Calculated properties

With LDA+SOC, we obtain for HfNb7Al2C6 (P3m1) a D(E) averaged from about 0.4 eV below to about 0.4 eV above E_F of 0.256 states/eV per atom.
Calculations on antiperovskite InCo3N with DFT-PBEsol yield a D(E) averaged from about 0.4 eV below to about 0.4 eV above E_F of 0.804 states/eV per atom, a spin polarization near E_F of -36.22 % and a largest local magnetic moment (spin contribution) of 0.858 Bohr magnetons.
Calculations on the (100) surface plane of Mg4AgCu (I422) (9.7 Å film) with PET-OMat-S (machine-learned potential) yield a surface energy γ of 0.90 J m-2.
With DFT-PBEsol, we obtain for Fe5Si (Cmmm) a net magnetization of 1.45 μB/atom.
Calculations on SnZrO3 (P4mm) with DFT (LDA) yield a m_h* (harmonic average over directions) of 0.508 m₀.
Calculations on the (110) surface plane of Fe5Pt4Pd (P2/m) (4.6 Å film) with HSE12s yield a net magnetization of 1.91 μB/atom.
Calculations on CdPbAsSb (Cc) with DFT (r2SCAN) yield a volume of 33.2 Å^3/atom.
Calculations on the neutral Ge vacancy (site 1 of 2) in YGe2TaO8 (I-4m2) (36-atom cell, from the pure elements) with hybrid DFT (HSE06) (remark: doubtful: it includes the strain energy of another functional's geometry) yield a ΔE_f of 10.73 eV.